Calculated properties

Calculations on a silicon vacancy defect paired with phosphorus on the silicon site (Vac(Si)–P(Si)) in 4H-carborundum (P63mc, hexagonal) (4H polytype, charge -2, spin 1/2, on the hexagonal site of Si and the quasi-cubic site of Si, about C1 symmetry, nucleus: Si with 4 C at 1.83 to 1.90 Å, 1.83 Å from the atom with the most spin) with DD-PBE0 on HSE06 geometries yield a net spin on the atom (in its Voronoi cell) of 0.007 electrons. Calculations on sulfur at the commensurate interface between Cu(111) and the Ta-terminated (0001) surface of trigonal Ta2N (1 solute per 0.72 nm², 13:9 surface unit cell match, twist angle 13.9°, Ta2N strain -1.2% and -1.2%) with r2SCAN meta-GGA (remark: not checked against measurements; an idealized interface, with no sites tried inside the Ta2N; the conductor would break within itself first) yield a free-surface segregation energy from a substitutional site in bulk Cu (negative if bound) (solute on the Ta2N fracture surface) of -4.43 eV. With B3LYP-D4/C-PCM, we obtain for the intermediate in the aqueous cleavage of the Al-O bond of Al(OH)2(H2O)-OSi(OH)3 (a cluster model of a silicate of Al) by HBr (3 further explicit waters, etchant at 1 mol/L, its parts already together, a path on which the metal first binds the new group; at this point: with the bond whole and a new group other than water on the metal) a Al-O distance (bond to the leaving group) of 1.968 Å, a Al-Br distance (new bond) of 2.588 Å and an angle between the new bond and the bond to the leaving group of 173 degrees. Calculations on an isolated pair of neutral Be and P atoms (lowest electronic state found) with scalar-relativistic r2SCAN yield a highest occupied orbital energy (0.3 Å apart) of -8.18 eV, a highest occupied orbital energy (0.35 Å apart) of -8.13 eV, a highest occupied orbital energy (0.4 Å apart) of -8.25 eV, a highest occupied orbital energy (0.45 Å apart) of -8.02 eV, a highest occupied orbital energy (0.5 Å apart) of -7.47 eV and a highest occupied orbital energy (0.6 Å apart) of -6.69 eV. Calculations on substitutional niobium on the tungsten sublattice of an unsupported 2H-WSe2 monolayer at 4% tensile biaxial strain with r2SCAN+rVV10 yield a most stable charge with Fermi level in mid gap of -1 e. Calculations on polar orthorhombic (Pca21) HfO2 with Tm on 12.5% of the cation sites and compensating vacancies on 3.12% of the O sites (stress-free, one quasi-random Hf28Tm4O62 cell) with DFT-LDA yield a mean static permittivity (at fixed strain) of 22.6, a static permittivity along the long axis a (at fixed strain) of 19.6, a static permittivity along b (at fixed strain) of 22.9 and a static permittivity along the polar axis c (at fixed strain) of 25.5. With transition-state theory on ωB97M-V//PBE0-D3(BJ), we obtain for the gas-phase reaction TaCl4(OiPr) → TaHCl4 + Me2CO (remark: not checked against measurements; the saddle lies below the separated products; a structure keeps a stray imaginary mode) a log10 of the high-pressure rate constant in s⁻¹ (200 °C) of -4.7, a log10 of the high-pressure rate constant in s⁻¹ (300 °C) of -1.6 and a log10 of the high-pressure rate constant in s⁻¹ (400 °C) of 0.6. Calculations on an O atom (bonded to 4 In; 3.14 Å from the defect) at interstitial H (charge +1; as a hydroxyl; nearest metals In at 2.5 Å, In at 2.6 Å, In at 2.9 Å, In at 3.1 Å and In at 3.3 Å) in amorphous In2O3 with HSE06 on r2SCAN geometries (remark: such values missed their lab check; a learned potential made the glass; the structure isn't a minimum in HSE06; the sign means little, as η is near 1) yield a quadrupole coupling C_Q of ¹⁷O of 1.86 MHz.